At the r2SCAN+rVV10 level, a neutral Ag vacancy (site 1 of 2) in Ag2PbSnCl6 (R3) (30-atom cell, from the pure elements) shows an E<sub>f</sub> of 0.76 eV.
According to SCAN, a neutral germanium-on-tin antisite defect (site 3 of 6) in ordered Sn<sub>0.375</sub>Ge<sub>0.4375</sub>Si<sub>0.1875</sub> (Pm, monoclinic) (32-atom cell, μ<sub>i</sub> = μ<sub>i</sub>(pure element)) (remark: doubtful: it includes the strain energy of another functional's geometry) has an E<sub>f</sub> of -0.29 eV.
According to HSE06, neutral hydrogen at an interstitial site in NpAsS (P4/nmm, tetragonal) (24-atom cell, μ<sub>i</sub> = μ<sub>i</sub>(pure element)) (remark: doubtful: it includes the strain energy of another functional's geometry) has an E<sub>f</sub> of 1.74 eV.
At the AM05 level, a neutral missing palladium atom (site 2 of 3) in Pd<sub>3</sub>NiSi<sub>4</sub> (Pm, monoclinic) (32-atom cell, μ<sub>i</sub> = μ<sub>i</sub>(pure element)) (remark: doubtful: it includes the strain energy of another functional's geometry) shows an E<sub>f</sub> of 2.62 eV.
At the r2SCAN level, a neutral missing nickel atom (site 1 of 3) in VNi<sub>7</sub> (P-6m2, hexagonal) (24-atom supercell, Ni-rich conditions) (remark: doubtful: the cells may be in different spin or electronic states, so their differences needn't come from the stated change) shows an E<sub>f</sub> of 1.30 eV.
At the r2SCAN level, neutral oxygen at an interstitial site in Ta<sub>3</sub>Si<sub>2</sub> (P4/mbm, tetragonal) (30-atom supercell, Si-rich conditions) shows an E<sub>f</sub> of -1.55 eV.
At the r2SCAN level, a neutral missing tellurium atom (next to 1 Pt and 2 V) in a sheet of PtV<sub>2</sub>Te<sub>6</sub> (27-atom cell, μ<sub>i</sub> = μ<sub>i</sub>(pure element)) shows an E<sub>f</sub> of 1.21 eV.
According to HSE06, a neutral I interstitial in Cs2ThBr5I (I4mm) (36-atom cell, from the pure elements) has an E<sub>f</sub> of 1.30 eV.